We ran HSE on SnTiSiO6 (P1) and found that its calculated band gap is 5.2 eV.